[HSE06] BeCdGeSO3 (P1, #1) (remark: doubtful: the cell and its end members may not have kept one structure): BeCdGeO4–BeCdGeS4 mixing energy (I-4 endmembers as reference) = 7.873 meV atom⁻¹